According to r²SCAN+rVV10, orthorhombic K2NaLiSe2 (space group Ibam, no. 72) has a formation energy of -1.35 eV per atom.

At the r2SCAN meta-GGA level, ScMgB (space group R-3m) shows a formation energy of -0.45 eV per atom.